First-principles data

Within transition-state theory on optB88-vdW//r2SCAN+rVV10 (no better than guessing on published processes), the initial uptake of tetraisopropoxohafnium after the inhibitor acetylacetone (enol) (100 Pa; a full layer wherever it stays) on bare Cu(111) versus amorphous SiO2 with 4.1 OH per nm² (precursor at 10 Pa) (remark: r2SCAN+rVV10 missed its lab check on sticking probabilities; first steps on ideal surfaces, not a film's selectivity; one patch of a glass that a learned potential made; the limits are for a further step that takes 1 s or no time; the slab has a lower form; this approach missed its lab check on selectivity) is found to have a lower limit of log10 of the uptake rate on Cu(111) over that on SiO2 (250 °C) of -1.0, a lower limit of log10 of the uptake rate on Cu(111) over that on SiO2 (350 °C) of -2.1, a upper limit of log10 of the uptake rate on Cu(111) over that on SiO2 (250 °C) of 0.0 and a upper limit of log10 of the uptake rate on Cu(111) over that on SiO2 (350 °C) of -0.1.